Computed values

B20 CoSi(001) homojunction at an interfacial O coverage of 15.6 atoms nm⁻², from bottom to top, no twist between close-packed directions | r²SCAN + Landauer transport (remark: this method missed its lab check on sharp joins of pure metals; an idealized interface; sensitive to the cell, as the crystal has few channels; a lower structure may exist) | specific resistance: 353 fΩ m² | mean electron reflection probability: 95.9 % | Landauer conductance per area: 0.002715 ×10¹⁵ S/m²
Ta-terminated rock-salt TaN(111) / Si-terminated fluorite CoSi2(111) junction, from bottom to top, interface supercell of 13:9 surface cells, strain no more than 0.3%, close-packed rows 14° off those of the crystal before | r²SCAN + Landauer transport (remark: this method missed its lab check on sharp joins of pure metals; an idealized interface) | specific resistance: 2.06 fΩ m² | mean electron reflection probability (incident from the lower TaN): 79.8 % | mean electron reflection probability (incident from the upper CoSi2): 59.3 % | Landauer conductance per area: 0.3383 ×10¹⁵ S/m²
layer of oxygen (28.2 atoms/nm²) sandwiched between two (110) surfaces of C11b-type MoSi2, from bottom to top, no twist between close-packed directions | LAK + Landauer transport (remark: the same calculation in r2SCAN missed its lab check on sharp joins of pure metals; an idealized interface; sensitive to the cell, as the crystal has few channels; tunneling, so only an order of magnitude; a lower structure may exist) | specific resistance: 9690 fΩ m² | mean electron reflection probability: 99.9 % | Landauer conductance per area: 0.0001031 ×10¹⁵ S/m²
the Σ17 (334)[1-10] symmetric tilt grain boundary in fcc Ir | r²SCAN + Landauer transport (remark: this method missed its lab check; may not be converged) | specific resistance: 0.436 fΩ m² | mean electron reflection probability: 45.5 % | Landauer conductance per area: 1.046 ×10¹⁵ S/m²